Crystal; Space group; Functional; Volume per atom [Å³/atom]
K4SnGeSe2Te2; Pm; r2SCAN; 38
cubic Hf-Pd-Ag compound Hf2PdAg; Fm-3m; r2SCAN; 19
Nb7MoC4; P3m1; HSE06; 14
trigonal ordered Mg2Ge0.5Si0.5O4; P3m1; r2SCAN; 11